DFT results

a cubic AlMoWTi(110) slab (F-43m) (slab thickness = 6.6 Å) was studied in HSE06 hybrid DFT, where its density of electronic states g(E) within roughly 0.2 eV on either side of the Fermi level equals 0.486 states/eV per atom.

The (010) surface of CaLa2HfO6 (P21/c) (11.9 Å film) was studied in HISS+SOC, where its E_vac − E_CBM equals 1.62 eV.